Calculated properties

HSE06-D3(BJ)//r2SCAN+rVV10 gives the etch step (*O)SiF3 + HF(g) → *OH + SiF4(g) (HF breaking the last Si-O back bond, with a neighbouring group of the surface as the proton's relay; once the site has reacted with 2 HF) on low quartz SiO<sub>2</sub>(10-10) with 7.6 vicinal silanols per square nanometre (1.31 nm² surface cell) (remark: other bonds change too) a calculated electronic gap of the thin product slab (surface states included, no gas-phase products present) of 7.38 eV, an E<sub>HOMO</sub> of the reacted slab (E<sub>vac</sub> = 0, any gas product removed) of -9.02 eV and an E<sub>LUMO</sub> − E<sub>vac</sub> of the slab (after the step, any gaseous product desorbed) of -1.64 eV.